Calculated properties

rev-vdW-DF2 gives the reaction Ru(hfac)2(CO)* → Ru(hfac)2* + CO* on Ru(0001) (hfac: hexafluoroacetylacetonate) (remark: a much lower path may exist) a TS Ru···C distance (bond cleavage) of 3.31 angstrom, a magnitude of the TS imaginary frequency with the slab atoms held fixed of 33 cm-1, a Q_ads^TS (Bader, net) of -1.24 e and a change in forward activation energy on including zero-point energy of 0.00 eV. rev-vdW-DF2 predicts that the reaction Ru(CH3CH(CH2)CH3)F4* + H* → RuF4* + CH3CH(CH3)CH3* on Al-terminated RuAl(100) (remark: the saddle is only one stage's, and another may be higher; a much lower path may exist; DFT didn't follow the whole path) has a TS Ru···C distance (bond cleavage) of 2.25 angstrom, a length of the forming C-H bond in the transition state of 1.53 angstrom, a magnitude of the TS imaginary frequency with the slab atoms held fixed of 454 cm-1, a Q_ads^TS (Bader, net) of -2.51 e and a change in forward activation energy on including zero-point energy of 0.03 eV. rev-vdW-DF2 gives the reaction Ru(CH3C(CH2)C(CH2)CH2)* → Ru* + CH3C(CH2)C(CH2)CH2* on Ru/Si-terminated CsCl-type RuSi(110) (remark: a much lower path may exist; DFT didn't follow the whole path) a TS Ru···C distance (bond cleavage) of 2.12 angstrom, a magnitude of the TS imaginary frequency with the slab atoms held fixed of 139 cm-1, a Q_ads^TS (Bader, net) of -0.64 e and a change in forward activation energy on including zero-point energy of -0.08 eV.